## Ga1 Pb1 Rh2 [P6₃/mmc]
r²SCAN results
compression modulus: 144 GPa

## Gd2Mn2I [P-6m2]
r2SCAN+rVV10 results
compression modulus: 46 GPa

## Ag2 Cs2 S4 Ti1 [P4₂/mcm]
r2SCAN+rVV10 results
compression modulus: 30 GPa

## As2 B1 Cs3 [C2/c]
r²SCAN results
compression modulus: 15 GPa

## F6 Rb1 Sc1 Zn1 [F4̄3m]
r²SCAN results
compression modulus: 86 GPa

## GdNiP [P63/mmc]
r²SCAN results
compression modulus: 128 GPa

## VFe2B [Fm-3m]
GGA-PBE results
compression modulus: 282 GPa

## Ce2 Eu1 O4 [Fd3̄m]
r²SCAN results
compression modulus: 98 GPa